DFT results

We ran r2SCAN on W_Ti (site 1 of 2) in gamma-O5Ti3 in C2/c (4.17% W) and found that its lattice parameter a is 10.14 Å, its unit cell dimension b is 4.999 Å, its c-axis length is 7.227 Å, its mean dopant–neighbour distance over the 6 closest atoms is 2.066 Å and its relative change in volume per atom is 0.185 %.